Computed values

Task: estimate the r2SCAN+rVV10 result for an N atom (in C10H29N5Ta; bonded to 2 C and Ta, and to Si of the surface; N-C 1.48 to 1.49 Å, N-Ta 2.58 Å, N-surface Si 1.80 Å) of reacted Ta(NMe2)5 (split into C8H23N4Ta (on N and Si), H (on N) and C2H6N (on Si)) on clean β-Si3N4(0001) surface (adsorbed at an areal density of 0.67/nm²) (remark: the surface is metastable, as it has a lower form; other products may be lower).
Answer: height above the topmost non-hydrogen atom of the adsorbate-free surface 1.5 Å

Q: What does DFT (r2SCAN) give for molybdenum diffusion by exchange with a vacancy in RuSi (Pm-3m, cubic) (substitutional on the Si site, paired with V_Si) (remark: this method missed its lab check; an upper bound)?
A: The activation energy of diffusion at a fixed vacancy concentration is 3.08 eV.

Q: What does PBEsol on HSE06 geometries give for boron-site copper in boron nitride (BN) (No. 216) (charge 0, spin 1, about C2v symmetry, nucleus: Cu with 4 N at 1.79 to 1.82 Å, part of the defect and with the most spin)?
A: The integrated spin magnetization in the atom's Voronoi volume is 0.679 electrons.

Task: estimate the r2SCAN-D4/SMD//B3LYP-D4 result for the nucleophilic cleavage by F⁻ of the Si–N bond in the Si(OH)3-NHSiH3 cluster model of Si3N4 in aqueous media (4 additional explicit water molecules, 1 M etchant, associative mechanism) (remark: this method missed its lab check; in ωB97M-V/SMD it lies below a neighboring minimum, so is no barrier from that side).
Answer: Gibbs free energy of TS3 (H transfer) relative to the separated reactants at 25 °C 34.8 kJ/mol and G(TS4) − G(separated reactants) for Si-N cleavage at 25 °C 23.7 kJ/mol

Task: estimate the hybrid DFT (HSE06) result for H_i near the Al2O3/InAs(001) interface with In termination (7.1 Å into the InAs from interface 1, the upper cation-terminated (001) face of InAs against Al2O3, bonded to 1 As at charge +1, bonded to 1 In at charge -1) (remark: one site in one model).
Answer: integrated spin density in charge state +1 0.00 Bohr magnetons, d_min of the H atom (bond to As, q = +1) 1.528 Å and IAO partial charge on H (charge state +1) -0.05 e

Task: estimate the r2SCAN+rVV10//rev-vdW-DF2 result for the reaction OC(O)CHC(O)O* → OC(O)CC(O)O* + H* on Pt(111) (remark: not checked against measurements).
Answer: reaction energy with each species adsorbed separately 0.14 eV

Q: What does DFT (r2SCAN) give for Be_{i} diffusion in AlN2Ti (I4_1/amd, tetragonal) (chemically ordered alloy)?
A: The Bader charge of Be in the lowest-energy configuration is 1.65 e, the m_Be, lowest-energy state is 0 Bohr magnetons, the relaxation volume in the lowest-energy state is 9.2 Å^3, the nearest beryllium-nitrogen separation in the lowest-energy state is 1.67 Å, the nearest beryllium-aluminum separation in the lowest-energy state is 2.09 Å and the nearest beryllium-titanium separation in the lowest-energy state is 2.10 Å.

Q: What does r2SCAN+rVV10 give for a wurtzite-type Ga0.67Sc0.33N(0001) capacitor with Hf-terminated HfN(111) electrodes at zero bias (8 cation planes thick, ordered alloy with zigzag chains of the rarer cation, rock-salt HfN strained to fit the film, single domain, at the interface that the polarization points away from) (remark: not checked against measurements; an interface reacted)?
A: The N_contacts/A for Sc(film)–Hf(electrode) is 14.1 per nm², the shortest distance from a film scandium atom to an electrode hafnium atom is 3.12 Å and the mean contact distance d(Sc_film–Hf_electrode) is 3.47 Å.

Q: What does RPBE give for lattice diffusion of C in Ru (remark: the same calculation in r2SCAN missed its lab check)?
A: The Q (formation + migration) is 1.39 eV.

Q: What does r2SCAN+rVV10 give for the etch step (*Si)2(*SiH)Si(NH2) + H2O(g) + H2O(g) → (*Si)2Si(NH2)(OH) + *SiH2 + H2O(g) (H2O breaking the Si-Si dimer bond, with a second H2O as the proton's relay) on Si(100)-(2×1) fully covered by NH2–Si–Si–H dimers, all oriented the same way within the row (lateral cell size: 1.18 nm²) (remark: this method missed its lab check on barriers; the saddle may be that of another motion)?
A: The E_act (adsorbed reactants → TS) is 1.69 eV, the transition-state energy relative to the separated reactants is 0.53 eV and the E(TS) − E(adsorbed products) is 2.07 eV.

Task: estimate the r2SCAN+rVV10 result for a shorted capacitor of polar (Pca21) Hf0.5Zr0.5O2 (001) between Ti-ended TiN(111) electrodes (8 cation planes thick, ordered alloy, rock-salt TiN strained to fit the film, single domain, polarization counted from cubic fluorite, with Sn in place of all the outermost cations at its top interface, polarized toward the top interface, at the interface that the polarization points toward) (remark: not checked against measurements; an interface reacted).
Answer: N_contacts/A for O(film)–Ti(electrode) 22.7 per nm², shortest distance from a film oxygen atom to an electrode titanium atom 2.00 Å, mean contact distance d(O_film–Ti_electrode) 2.04 Å, N_contacts/A for Sn(film)–Ti(electrode) 22.7 per nm², shortest distance from a film tin atom to an electrode titanium atom 2.88 Å and mean contact distance d(Sn_film–Ti_electrode) 3.19 Å

Q: What does r2SCAN+rVV10 give for the reaction Si-O + H2 → Si-H + H-O of one molecule with one Si-O bond in amorphous ZrSiO4 (at one 1.67 Å bond picked as typical, with the attacked Si bonded to 4 O, and the leaving O to 1 Si and 2 Zr at angles of 126° and 129° to the bond, in the product) (remark: a learned potential made the glass)?
A: The net Bader charge of the silicon atom under attack is 3.12 e, the AIM charge on the departing oxygen atom is -1.32 e, the Bader charge q of the attacking H from the incoming molecule is -0.65 e and the q_Bader(transferred H) is 0.58 e.

Q: What does PBEsol ΔSCF on r2SCAN+rVV10 geometries give for a C atom (bonded to 3 H and C) of intact adsorbed EtSH on In2O3(111) (bixbyite, clean surface) (adsorbed at an areal density of 0.56/nm²) (remark: not checked against measurements; at best metastable, as a reacted form is lower)?
A: The C 1s ΔBE vs. C bonded to 3 H and C in EtSH gas is -0.38 eV.

Q: What does HSE06+rVV10 on r2SCAN+rVV10 geometries give for one Ga adatom on free-standing monolayer 1H-MoS2 with three vacant S columns around one ring (adatom binding site, substrate supercell of 75 atoms)?
A: The highest occupied level relative to vacuum on the atom side is -5.86 eV and the bottom empty electronic level, measured from the vacuum level on the side where the atom sits is -4.91 eV.

Task: estimate the r2SCAN-D4//ωB97X-D3(BJ) result for the reactant complex of the gas-phase reaction MoO2(acac)2 + cyclo[NHSiH2NHSiH2] → MoO2(NHSiH2NHSiH2OC(CH3)(CHC(O)(CH3)))(acac) (singlet; second reactant: a molecular model of a silazane ring of two Si; surface modeled: silicon nitride; acac: acetylacetonate) (remark: not checked against measurements; a structure keeps a stray imaginary mode).
Answer: relative enthalpy at 298 K (vs. separated reactants) -32.9 kJ/mol

Task: estimate the RPBE ΔSCF on r2SCAN+rVV10 geometries result for a surface Mo atom (bonded to H and 10 Mo, and to Si of the adsorbate; level with the adsorbate-free surface's top heavy atom; one of 2 alike) beside intact adsorbed SiH3 on adsorbate-free Mo (110) facet (adsorbed at an areal density of 0.89/nm²) (remark: its lab check passed, but had no case like this; at best metastable, as a reacted form is lower).
Answer: Mo 3d5/2 core-level binding energy (CLBE, Fermi-level reference, aligned to one measured peak) 227.66 eV and Mo 3d5/2 binding energy shift relative to the substrate peak -0.24 eV

Q: What does HSE06//r2SCAN+rVV10 give for the reaction O(surface) + Br2(g) → 2 Br(surface) + 1/2 O2(g) on previously bare (111) facet of bixbyite-phase Y2O3 on which O atoms at an areal density of 3.1 nm⁻² have each been replaced with 2 Br (in-plane supercell area: 1.94 nm2) (remark: not checked against measurements; a rebuilt layer, which a real surface needn't reach)?
A: The mean energy change of the reaction on going from zero to this coverage is -1.33 eV.

Task: estimate the transition-state theory on RPBE with PBEsol's prefactor result for a Pt adatom on Rh(110) (remark: the same calculation in r2SCAN+rVV10 missed its lab check on barriers; the prefactor is assumed, and may be tenfold off).
Answer: kex per path, adatom ↔ surface atom (T = 25 °C) 0.0031 s⁻¹, kex per path, adatom ↔ surface atom (T = 100 °C) 2.8 s⁻¹, kex per path, adatom ↔ surface atom (T = 250 °C) 6400 s⁻¹ and kex per path, adatom ↔ surface atom (T = 400 °C) 470000 s⁻¹

Q: What does hybrid DFT (HSE06) give for silicon and cerium co-doped tetragonal-phase Hf0.5Zr0.5O2 (P42/nmc), at 6.25% and 6.25% of cation sites, respectively (relaxed lattice parameters and positions (zero stress), one Hf14Zr14Si2Ce2O64 SQS, no configurational averaging) (remark: not checked against measurements; the tetragonal cell is distorted, and is tetragonal only on average)?
A: The computed band gap (counting any defect levels) is 4.1 eV.

Task: estimate the HSE06 on r2SCAN+rVV10 geometries result for vacancy-compensated Gd-doped Pca2₁ HfO2, Gd on 6.25% of cation sites and vacancies on 1.56% of O sites (on a (111) polar-phase template at +1% epitaxial strain, in its own energetically favored orientation, one Hf30Gd2O63 quasirandom configuration) (remark: not checked against measurements; 4f levels left out).
Answer: computed band gap (counting any defect levels) 5.0 eV

Task: estimate the HSE06 on r2SCAN geometries result for an In atom (bonded to 4 O at 2.02 to 2.09 Å) in amorphous In-Ga-Zn-O (In:Ga:Zn = 1:3:6) (no defects, quench #7) (remark: such values missed their lab check, which had only other elements; a learned potential made the glass).
Answer: ¹¹⁵In NMR quadrupolar coupling parameter C_Q -140 MHz

Task: estimate the r2SCAN+rVV10 result for S-adsorbed TiN(100) (θ = 16.8 S/nm², initially adsorbate-free surface) (in-plane supercell area: 0.71 nm2) (remark: a rebuilt layer, which a real surface needn't reach; the slab may be too thin).
Answer: mean Bader charge of added S bonded to 4 Ti -1.03 e and mean bonded S-Ti interatomic distance, added S attached to 4 Ti 2.532 Å

Task: estimate the DD-PBE0 on HSE06 geometries result for the Ta_{Hf}–V_{O} complex in ordered Hf0.5Zr0.5O2 (Pc, monoclinic) (polar orthorhombic phase, Hf and Zr in alternate (001) planes, charge -2, spin 1/2, on the O site with 1 Hf and 2 Zr at a mean 2.11 Å, about C1 symmetry, nucleus: Zr with 6 O at 2.03 to 2.31 Å, 3.06 Å from the atom with the most spin) (remark: not checked against measurements).
Answer: CQ(⁹¹Zr) 22.5 MHz

Q: What does HSE06 on r2SCAN geometries give for an O atom (bonded to 3 In and 1 Ga; 2.49 Å from the defect) at an O vacancy (charge 0; the missing O was bonded to 2 In, 1 Ga and 1 Zn; nearest metals In at 1.7 Å, Ga at 1.8 Å, Zn at 2.2 Å, In at 2.4 Å and In at 3.4 Å) in amorphous In-Ga-Zn-O (In:Ga:Zn = 3:2:1) (remark: such values missed their lab check; a learned potential made the glass)?
A: The ¹⁷O C_Q is 3.04 MHz.

Task: estimate the RPBE result for Ir (fcc) sigma-9 (221)[1-10] symmetric tilt boundary containing Co (A = 0.89 nm² per solute) (remark: the same calculation in r2SCAN missed its lab check).
Answer: energy change on moving the solute from a substitutional site in bulk Ir to the most stable segregation site -0.07 eV

Q: What does HSE06 on r2SCAN+rVV10 geometries give for layered hexagonal (held flat) Al0.75Sc0.25N with Mg on 8.33% of the cation sites and Hf on 8.33% of the cation sites (stress-free, one quasi-random Al28Sc12Hf4Mg4N48 cell) (remark: not checked against measurements)?
A: The valence-band maximum relative to that of the wurtzite phase, aligned at the anions is 0.80 eV and the lowest unoccupied level relative to that of the wurtzite phase, aligned at the anions is -0.18 eV.

Q: What does binary-encounter-Bethe (BEB) theory on G0W0 levels//ωB97X-D3(BJ) give for gaseous Zr(OiPr) (name: isopropoxozirconium) (remark: not checked against measurements)?
A: The electron-impact ionization rate constant (Maxwellian EEDF, Te = 2 eV) is 3.9e-15 m³/s, the electron-impact ionization rate constant (Maxwellian EEDF, Te = 3 eV) is 1.5e-14 m³/s, the electron-impact ionization rate constant (Maxwellian EEDF, Te = 5 eV) is 5.2e-14 m³/s and the electron-impact ionization rate constant (Maxwellian EEDF, Te = 10 eV) is 1.7e-13 m³/s.

Q: What does RPBE//r2SCAN+rVV10 give for the reaction Al(OiPr)2* + F* + iPrOH(g) → Al(OiPr)3* + HF(g) at a top Al atom (originally bonded to 3 O and 3 F) on fluorinated α-Al2O3(0001) with 15.3 F/nm² (in-plane supercell area: 1.37 nm2) (remark: not checked against measurements; a state may be metastable)?
A: The reaction energy of ligand uptake is 2.56 eV.

Q: What does DD-PBE0 on HSE06 geometries give for the Cl_{C}–N_{i} complex in 4H-CSi (P6_3mc, hexagonal) (4H polytype, charge -1, spin 1/2, on the hexagonal site of C, about Cs symmetry, nucleus: C with 4 Si at 1.83 to 1.90 Å, 1.9 Å from the atom with the most spin, mean of 3 alike)?
A: The ¹³C isotropic hyperfine parameter a_iso is 51.8 MHz, the dipolar ¹³C hyperfine coupling constant T (A∥ = a_iso + 2T) is 4.49 MHz and the integrated spin magnetization in the atom's Voronoi volume is 0.056 electrons.

Task: estimate the hybrid DFT (HSE06) result for N on O's site next to P on Ge's site in alpha-quartz GeO2 (P3121) (in its lowest form at each charge) (remark: the pair may not be bound; the supercell may bias an open shell's anisotropy; not checked against measurements).
Answer: CTL (+1/0) referenced to the valence band edge, cell volume changed hydrostatically by -1.5% 2.013 eV, CTL (+1/0) referenced to the valence band edge, cell volume changed hydrostatically by +1.5% 2.007 eV, thermodynamic transition level ε(+1/0) relative to the valence band maximum under -2% biaxial strain in the (001) plane 2.016 eV, thermodynamic transition level ε(+1/0) relative to the valence band maximum under +2% biaxial strain in the (001) plane 1.984 eV, Fermi level above EV at which the stable charge state changes between +1 and 0, for the lowest-energy defect orientation at -1% strain under uniaxial stress along [100] 2.015 eV and Fermi level above EV at which the stable charge state changes between +1 and 0, for the lowest-energy defect orientation at +1% strain under uniaxial stress along [100] 2.004 eV

Task: estimate the DD-RSH-CAM result for a Si_{i} center in ordered ZnSe0.25S0.75 (P-43m, cubic) (chemically ordered alloy) (remark: a lower state may be missing; a charge may not be stable; this method missed its lab check).
Answer: E(0/−1) - E_VBM 3.16 eV and E_CBM - E(0/−1) 0.55 eV

Task: estimate the rev-vdW-DF2 result for the reaction AlH3(N(CH3)3)* → AlH3* + N(CH3)3* on Al-terminated γ-TiAl(110) precovered with 3.7 CH3CH(CH3)O per nm² (periodic surface cell of 1.37 square nanometres) (remark: this method missed its lab check on clean surfaces' barriers; the layer rearranges into a higher form than its reference, and a lower one may exist; the search may have missed a lower arrangement of the layer; the barrier may be far too high, as the top wasn't joined to the reactant; no saddle, as the path falls straight to the products).
Answer: highest energy on the proposed pathway, relative to the vapour-phase reactant 0.16 eV